PBEsol ΔSCF on r2SCAN+rVV10 geometries gives a surface Ge atom (bonded to 3 Ge, and to Cl of the adsorbate; 0.6 Å below the adsorbate-free surface's top heavy atom; one of 3 alike) beside reacted GeCl4 (split into Cl2Ge (on Ge) and 2 × Cl (on Ge)) on p(2×2) asymmetric-dimer reconstruction of clean Ge(100) (surface coverage 0.78 nm⁻²) (remark: its lab check passed, but had no case like this; a 3p hole stands in for the 3d one; other products may be lower) a binding energy E_b of the germanium 3d5/2 level with respect to the vacuum level of the surface without adsorbates (calibrated to one measured line) of 34.24 eV and a Ge 3d5/2 relative binding energy (substrate line set to zero) of 0.42 eV.